Simulation summary

1. orthorhombic Al5Ge (#65), Cl interstitial: DFT (r2SCAN) (remark: with the framework broken) binding energy of a single interstitial Cl atom -1.62 eV
2. rhombohedral PbSn(BO3)2 (0001) surface (#148): DFT (r2SCAN) ionization potential (IP) 5.50 eV
3. monoclinic RbTiSe2 (#15): r²SCAN+rVV10 volumetric mass density 3.82 g/cm^3, formation energy with respect to competing phases 33 meV atom⁻¹, E_coh per atom 4.20 eV per atom
4. monoclinic lead dithiocyanate (#15): r²SCAN+rVV10 total magnetic moment per atom 0.00 μB/atom
5. monoclinic ordered Zr0.8Ti0.2N (101) surface (#12): DFT (r2SCAN) surface energy per unit area 1.54 J m-2
6. Cu4Al7SbO16 (P2/m): r²SCAN+U volume 9.9 Å3/atom
7. tetragonal BaSr3Zr4O12 (#123): DFT (r2SCAN) total magnetic moment per atom 0.00 μB/atom
8. NbBO4 (I41/amd): DFT (r2SCAN) heat of formation -2.80 eV per atom
9. monoclinic silver isocyanate (#11): hybrid DFT (HSE06) calculated minimum vertical gap between the valence and conduction bands 4.60 eV, calculated Eg (with SOC) 4.43 eV
10. Sc15CoGe32 (Cm): DFT (r2SCAN) volumetric mass density 5.80 g/cm^3, formation energy with respect to competing phases 67 meV atom⁻¹, E_coh per atom 4.44 eV per atom, density of states at the Fermi level 0.38 per eV per atom
11. trigonal Ba3SrTa2O9 (0001) surface (#164), on: cation: DFT (r2SCAN) (remark: with the H2O split) adsorption energy for H2O bound to a cationic metal or metalloid centre -1.94 eV, H2O adsorption energy minus NH3 adsorption energy on a metal/metalloid cation -1.06 eV
12. tetragonal ScNiC2 (#129): DFT (r2SCAN) volume 10.2 Å3/atom